| crystal | symmetry | case | functional | surface formation energy [J m-2] |
|---|---|---|---|---|
| monoclinic Bi1 Br1 Mg1 S2(100) surface | C2/m | film thickness 12.6 Å | r2SCAN | 0.4 |